DFT results

Fe6CN2 (P-31m, no. 162) / PBEsol (remark: without LO-TO splitting) / top zone-centre optical mode 663 1/cm
Hg4Pd4La3 (Immm, no. 71) / SevenNet-0 (machine-learned potential) / arithmetic mean of the Voigt and Reuss shear moduli 12.47 GPa / isotropic Young's modulus in the Voigt–Reuss–Hill (VRH) scheme 35.48 GPa / Hill-averaged Poisson ratio 0.423 / polycrystalline P-wave velocity 2.998 km s⁻¹ / shear sound speed (polycrystalline) 1.094 km s⁻¹ / elastic-constant Debye temperature TD 128.5 K
Al3Ga4NAs6 (R3m, no. 160) / LDA (remark: doubtful: it includes the strain energy of another functional's geometry) / formation enthalpy -0.38 eV/atom
LiCoCl3 (Cmc21), spins ferromagnetic / rev-vdW-DF2 / highest spin magnetic moment among all atomic sites 2.418 Bohr magnetons
MnV3Se8 (R-3m, no. 166) / PBEsol+DMFT (remark: not the ground state) / computed bandgap 0.00 eV
AlMn3 (P6_3/mmc, no. 194), in the Mn3Ga lattice / MS-PBEl / computed bandgap 0.00 eV
AgHBr2 (I4/mcm, no. 140) / HSE06 / computed minimum vertical band gap 2.879 eV
Ge5S2Se4Te4 (P3m1) / r2SCAN+D3(BJ) / ρ 5.735 g cm⁻³ / mean nearest-neighbour distance 2.612 Å / unit cell dimension a 3.632 Å / unit-cell parameter c 31.76 Å / average nearest-neighbor distance at the 6-coordinate Ge site 2.636 Å
Ti2VAu (Ama2) / HSE06 / computed bandgap 0.00 eV
As2SO2 (P1, no. 1), P1 configuration, 44% heteroatomic pairs / rev-vdW-DF2 / computed bandgap 2.25 eV
CrHf2 (C2/m, no. 12) / PET-OMat-S (machine-learned potential) / frequency of the lowest Γ-point optical mode (negative values denote imaginary frequencies) 76.06 1/cm
Rh2NpGe2 (I4/mmm, no. 139), biaxially strained by +1.5% in the (110) plane / LDA (VWN) / near-Fermi-level density of states (DOS, window half-width ≈ 0.2 eV) 2.221 states/eV per atom / electron spin polarization in an energy window around EF 79.01 % / highest spin magnetic moment among all atomic sites 3.605 Bohr magnetons